{"formula": "(101)-oriented CuNb5 surface", "sg": "P4/mmm", "case": "slab thickness = 12.4 Å", "xc": "SG4", "density of states N(E) averaged over approximately EF ± 0.2 eV [states/eV per atom]": 1.030}